Calculated properties

At the ωB97M-V//PBE0-D3(BJ) level, the gas-phase reaction Ga(OtBu) → Ga(OH) + Me2C=CH2 (remark: not checked against measurements) shows a ΔH(298 K) of reaction of 57.7 kJ/mol, a Δ_rG (298 K, 1 bar) of 10 kJ/mol, a Δ_rG (500 K, 1 bar) of -25 kJ/mol and a Δ_rG (700 K, 1 bar) of -60 kJ/mol.